Simulation summary

| crystal | space group | system | functional | remark | substitution energy [eV] |
|---|---|---|---|---|---|
| S₂Se₂SnZr | P-1 | Bi atom occupying a Sn lattice site (Bi_Sn), 1 out of 4 | rev-vdW-DF2 | doubtful: it includes the strain energy of another functional's geometry | 0.6 |
| beta-InSe | P63/mmc | Mn substituting for In, 1 in 16 | HSE06+D3(BJ) | doubtful: it includes the strain energy of another functional's geometry | 0.3 |
| Fe₆Ga₂N | P4/mmm | S atom occupying a N lattice site (S_N), 1 out of 4 | SevenNet-0 (machine-learned potential) | - | 0.9 |
| CuAl2-type dichromium boride | - | C atom occupying a B lattice site (C_B), 1 out of 8 | DFT (PBEsol) | - | 1.0 |
| Sr2CaPt6PdB2 | C2/m | Ag substituting for Pt, 1 in 18 | r2SCAN+D3(BJ)-ATM | doubtful: it includes the strain energy of another functional's geometry | 1.6 |
| LaPPd₂Sb | Cmme | Cu atom occupying a Pd lattice site (Cu_Pd) (5-fold site), 1 out of 12 | DFT (PBEsol) | - | 1.0 |
| HfNbTa | P3m1 | vanadium atom occupying a Nb lattice site, 1 out of 9 | PET-OMat-S (machine-learned potential) | - | 0.3 |
| RuScSi | P-62m | Sn atom occupying a Si lattice site (Sn_Si) (9-fold site), 1 out of 9 | rMS-RPBEl | doubtful: it includes the strain energy of another functional's geometry | 1.0 |
| scheelite-type lanthanum arsenate | - | Ge atom occupying an As lattice site (Ge_As), 1 out of 4 | hybrid DFT (HSE06) | - | 2.0 |
| rhombohedral silver fulminate (AgCNO) | - | Cu atom occupying an Ag lattice site (Cu_Ag), 1 out of 6 | hybrid DFT (HSE06) | - | -0.3 |
| AsTi₂ | P31m | Zr atom occupying a Ti lattice site (Zr_Ti) (12-fold site), 1 out of 18 | MACE-MPA-0 (machine-learned potential) | - | 0.6 |
| 4Ha-tantalum diselenide | - | Sn atom occupying a Se lattice site (Sn_Se) (site 1 of 4), 1 out of 32 | SevenNet-l3i5 (machine-learned potential) | doubtful: it includes the strain energy of another functional's geometry | 2.7 |
| Co₂FeSi | Fm-3m | Zn atom occupying a Si lattice site (Zn_Si), 1 out of 8 | DFT (PBEsol) | - | 0.8 |
| FeNb₂V₃ | R-3m | Mo atom occupying a Fe lattice site (Mo_Fe), 1 out of 4 | DFT (r2SCAN) | - | -0.3 |
| rutile vanadium dioxide | - | Ti atom occupying a vanadium lattice site (Ti_V), 1 out of 8 | DFT (r2SCAN) | - | -1.9 |
| AlCoTi | P6₃/mmc | Ga atom occupying an Al lattice site (Ga_Al) (site 1 of 2), 1 out of 12 | DFT (r2SCAN) | - | 0.1 |